Simulation summary

ZrMnFeP$_{2}$ [I$\bar{4}$m2] by r2SCAN => modulus of elasticity in shear 123 GPa, E-modulus 310 GPa, lateral contraction ratio ν 0.26, mass per unit volume 6.81 g/cm^3, bulk modulus 213 GPa, elastic anisotropy (universal index) 0.04
Tl3VCl7 [Cm] by r²SCAN+U+rVV10 => ΔE$_{hull}$ 83 meV/atom, mass per unit volume 4.95 g/cm^3, energy of formation including the spin-orbit interaction -1.136 eV atom⁻¹
Ti2O2(PO4) [C2/m] by r²SCAN+U => CBM effective mass 2.20 m₀
SnTaTe2 [P63/mmc] by r²SCAN+rVV10 => Te 5s orbital occupancy per atom 1.7, E$_{F}$-referenced center of mass of the occupied Te 5s partial DOS -11.73 eV, Te 5p orbital occupancy per atom 4.2, E$_{F}$-referenced center of mass of the occupied Te 5p partial DOS -3.36 eV